Calculated properties

* Sc2In3Al (Cmmm): r²SCAN width of the hyperbolic range of photon energy 0.00 eV, chroma C* 1, lightness L* 80.9, redness a* 0.00, yellowness b* 1, least plasma energy over polarisations 3.72 eV